DFT results

crystal  symmetry  system  functional  remark  quadrupole coupling eQVzz/h of ²⁷Al [MHz]  net spin on the atom (in its Voronoi cell) [electrons]
wurtzite AlN  P63mc  Sc on Al's site next to Si on Al's site, charge 0, spin 1/2, about C1 symmetry, nucleus: Al with 4 N at 1.90 to 1.94 Å, 2.94 Å from the atom with the most spin  PBEsol on HSE06 geometries  -  -2.79  0.130
alpha-Al2O3  R-3c  complex formed by aluminum-site hafnium and aluminum-site gallium, charge 0, spin 1/2, about C3 symmetry, nucleus: Al with 6 O at 1.84 to 1.99 Å, 3.37 Å from the atom with the most spin, mean of 3 alike  PBEsol on HSE06 geometries  this charge is never the stable one  -2.96  0.002